DFT results

Calculations on Ge on S's site in zinc-blende ZnS (space group F-43m) with r2SCAN meta-GGA (remark: this charge state isn't settled) yield a distance from the Ge atom to its nearest neighbour, S (charge +4) of 2.42 Å, a displacement of the Ge atom from the lattice site (charge +4) of 1.83 Å, a distance from the Ge atom to its nearest neighbour, Zn (charge -1) of 2.30 Å, a displacement of the Ge atom from the lattice site (charge -1) of 0.08 Å, a distance from the Ge atom to its nearest neighbour, Zn (charge -2) of 2.27 Å and a displacement of the Ge atom from the lattice site (charge -2) of 0.05 Å.